With r2SCAN meta-GGA, we obtain for an O atom (bonded to 1 Ga and 2 Zn; 3.67 Å from the defect) at interstitial H (charge -1; as a hydroxyl; nearest metals Zn at 2.4 Å, Zn at 2.5 Å, Zn at 2.6 Å, In at 3.1 Å and Ga at 3.3 Å) in InGaZnO4 (amorphous, low density, 5.24 g/cm³) (remark: not checked against measurements; a learned potential made the glass; metals trap two of the electrons, and in HSE06 such forms are almost never as stable as charge +1; includes a lasting rearrangement of the glass; without the cell's charged background, about 0.2 eV higher per unit of positive charge; with the core hole its sign may differ) an O 1s binding energy shift in the initial-state approximation, relative to the O mean in the pristine film of -0.49 eV and an initial-state oxygen 1s core-electron binding energy minus that of the same atom without the defect of -0.33 eV.